DFT results

Q: What does r2SCAN give for the (112) surface plane of Sr2CuCoN2 (space group P4_2/mnm, tetragonal)?
A: The ionisation energy is 2.94 eV.

Task: estimate the r2SCAN result for the (0001) surface of CaRu2O6 (space group P-31m).
Answer: ionisation energy 6.42 eV

Task: estimate the r²SCAN+rVV10 result for the (0001) surface plane of Bi2Se3 (space group R-3m, rhombohedral).
Answer: ionisation energy 5.89 eV

Task: estimate the r2SCAN result for the (100) surface plane of Tb2TeS2 (space group Pnma, orthorhombic) (remark: 4f levels left out).
Answer: ionisation energy 5.10 eV

Q: What does r2SCAN give for the (001) surface of Ag2SiSe3 (space group P21/c)?
A: The ionisation energy is 5.44 eV.

Q: What does r2SCAN give for the (100) surface plane of wurtzite-derived Mg2SbN3?
A: The ionisation energy is 5.06 eV.

Q: What does r2SCAN give for the (010) surface plane of Zn2TeS (space group Cm, monoclinic)?
A: The ionisation energy is 5.77 eV.

Q: What does r2SCAN give for the (11-1) surface plane of NiTeO4 (space group P2/c, monoclinic)?
A: The ionisation energy is 7.11 eV.

Q: What does r2SCAN give for the (01-12) surface plane of CaHgO2 (space group R-3m, rhombohedral)?
A: The ionisation energy is 5.44 eV.

Task: estimate the r2SCAN result for the (001) surface plane of AgIn2AsS2 (space group I-4m2, tetragonal).
Answer: ionisation energy 5.51 eV

Q: What does r²SCAN+rVV10 give for the (001) surface plane of In3AsS6 (space group P-1, triclinic)?
A: The ionisation energy is 6.16 eV.

Task: estimate the r2SCAN result for the (010) surface plane of GaSb3O6 (space group Cmc2_1, orthorhombic).
Answer: ionisation energy 6.35 eV

Task: estimate the r²SCAN+rVV10 result for the (101) surface plane of Cd2SiS4 (space group I-42m, tetragonal).
Answer: ionisation energy 6.60 eV

Task: estimate the r²SCAN+rVV10 result for the (121) surface plane of perovskite TmCoO3 (ISPIN = 1) (remark: 4f levels left out).
Answer: ionisation energy 5.74 eV

Q: What does r2SCAN give for the (11-20) surface of Zn5Se4S (space group R3m)?
A: The ionisation energy is 6.02 eV.

Task: estimate the r2SCAN result for the (010) surface plane of Hg3SeS2 (space group Cc, monoclinic).
Answer: ionisation energy 5.65 eV

Task: estimate the r²SCAN+rVV10 result for the (010) surface of KCdScTe3 (space group Cmcm).
Answer: ionisation energy 3.29 eV

Task: estimate the r2SCAN result for the (010) surface plane of AsPO5 (space group P2_12_12_1, orthorhombic).
Answer: ionisation energy 9.47 eV

Task: estimate the r2SCAN result for the (110) surface plane of Ca3MgSe4 (space group P4/mmm, tetragonal).
Answer: ionisation energy 5.05 eV

Q: What does r2SCAN give for the (001) surface plane of chekhovichite (Bi2Te2O5(TeO3)2)?
A: The ionisation energy is 5.60 eV.

Q: What does r2SCAN give for the (11-20) surface plane of ZnGe(SO4)3 (space group R3c, rhombohedral)?
A: The ionisation energy is 8.20 eV.

Task: estimate the r2SCAN result for the (100) surface plane of ScNbO4 (space group Cmmm, orthorhombic).
Answer: ionisation energy 7.25 eV

Q: What does r2SCAN give for the (001) surface plane of Ag2HgGeS4 (space group I-42m, tetragonal)?
A: The ionisation energy is 5.32 eV.

Task: estimate the r²SCAN+rVV10 result for the (110) surface plane of chalcopyrite MgSnP2.
Answer: ionisation energy 5.69 eV

Task: estimate the r²SCAN+rVV10 result for the (11-20) surface plane of Ba2Mn2Bi2O (space group P6_3/mmc, hexagonal).
Answer: ionisation energy 3.77 eV

Q: What does r2SCAN give for the (100) surface plane of Ruddlesden–Popper Sr3Sn2O7 (space group Cmc2_1, orthorhombic)?
A: The ionisation energy is 4.35 eV.

Task: estimate the r²SCAN+rVV10 result for the (0001) surface plane of T2-MgAl2C2.
Answer: ionisation energy 4.05 eV

Q: What does r²SCAN+rVV10 give for the (100) surface of PbY2Te4 (space group C2/m)?
A: The ionisation energy is 4.68 eV.

Q: What does r²SCAN+rVV10 give for the (11-20) surface of CdGa4P4S (space group R3m)?
A: The ionisation energy is 5.66 eV.

In the lab, the (110) surface of AlSb (F-43m) shows an ionisation energy of 5.22 eV (single crystal, (110) face, 2e+17 carriers per cm³, 300 K, p-type, photoemission threshold).
Q: What does r²SCAN+rVV10 give for the (110) surface of AlSb (space group F-43m)?
A: The ionisation energy is 5.09 eV.

Task: estimate the r2SCAN result for the (110) surface of Gd2ZrO5 (space group Cmcm).
Answer: ionisation energy 5.64 eV

Task: estimate the r²SCAN+rVV10 result for the (11-20) surface plane of Cd3TeSe2 (space group P3m1, trigonal).
Answer: ionisation energy 5.74 eV